Simulation summary

trigonal PdNi₂ in P3̄m1, trigonal, (101̄0) surface, 4.6 Å thick film; DFT-PBE (remark: doubtful); electronic density of states near the Fermi level (within about 0.2 eV): 1.771 states/eV per atom; highest spin magnetic moment among all atomic sites: 0.865 μ_B
rocksalt CdTe in Fm3̄m, cubic, (110) surface, 6.4 Å thick film; DFT-PBE; electronic density of states near the Fermi level (within about 0.2 eV): 0.420 states/eV per atom
cubic TaNb₃ in Fm3̄m, cubic, (110) surface, 6.9 Å thick film; DFT-PBEsol; electronic density of states near the Fermi level (within about 0.2 eV): 1.335 states/eV per atom
HfTiGeSi₃, film, in (100) orientation,, around 9 Å in thickness, indices relative to the ordered structure's axes, outermost Ge exchanged for Pd; DFT-r2SCAN; electronic density of states near the Fermi level (within about 0.2 eV): 0.491 states/eV per atom
orthorhombic Nb₂AsP in Imm2, orthorhombic; DFT (LDA) (remark: doubtful); electronic density of states near the Fermi level (within about 0.2 eV): 0.186 states/eV per atom; mean Fermi velocity ⟨vF⟩: 3.030 10⁵ m/s
RuAsN in Pmn21, (100) surface, 4.2 Å film; DFT-r2SCAN (remark: doubtful); electronic density of states near the Fermi level (within about 0.2 eV): 0.228 states/eV per atom
orthorhombic TiTaSi₄ in F222, orthorhombic; DFT-PBEsol; electronic density of states near the Fermi level (within about 0.2 eV): 0.263 states/eV per atom
In, film, in (001) orientation,, slab thickness of about 13 Å; rSCAN (remark: doubtful); electronic density of states near the Fermi level (within about 0.2 eV): 0.304 states/eV per atom
Mo₂SiGe, film, in (100) orientation,, around 10 angstroms thick, outermost molybdenum swapped out for vanadium; DFT-r2SCAN; electronic density of states near the Fermi level (within about 0.2 eV): 0.730 states/eV per atom
monoclinic CoNiGeSi in P2₁/m, monoclinic, (010) surface, 8.1 Å thick film; RPBE; electronic density of states near the Fermi level (within about 0.2 eV): 0.607 states/eV per atom
TiAl₂, film, in (001) orientation,, around 12 angstroms thick, outermost aluminum swapped out for gallium; DFT (LDA); electronic density of states near the Fermi level (within about 0.2 eV): 0.476 states/eV per atom
Zr₃Al, film, in (0001) orientation,, around 10 angstroms thick, outermost zirconium swapped out for sodium; optB88-vdW; electronic density of states near the Fermi level (within about 0.2 eV): 0.939 states/eV per atom
trigonal Sc₂VN₃ in P3̄m1, trigonal, (101̄0) surface, 5.2 Å thick film; DFT (LDA); electronic density of states near the Fermi level (within about 0.2 eV): 0.553 states/eV per atom
hexagonal Cu₃Sn in P6₃/mmc, hexagonal, (0001) surface, 6.4 Å thick film; BLYP; electronic density of states near the Fermi level (within about 0.2 eV): 0.467 states/eV per atom
TiGeSb, film, in (100) orientation,, around 7 angstroms thick, outermost antimony swapped out for bismuth; rSCAN; electronic density of states near the Fermi level (within about 0.2 eV): 0.703 states/eV per atom
PtSSe in C2/m; rev-vdW-DF2 (remark: doubtful); electronic density of states near the Fermi level (within about 0.2 eV): 0.128 states/eV per atom